Compound & Case & Theory & Least positive fluorine partial atomic charge (Hirshfeld) [e] & Most positive fluorine Hirshfeld atomic charge [e] & Least positive carbon partial atomic charge (Hirshfeld) [e] & Most positive carbon Hirshfeld atomic charge [e] & Br Hirshfeld charge [e] & Spin population (Hirshfeld) of each fluorine atom \\
\hline
gaseous C2F3Br⁺ & doublet, cation of: bromotrifluoroethylene & ωB97X-D3(BJ) & 0.06 & 0.07 & 0.13 & 0.29 & 0.36 & 0.08 \\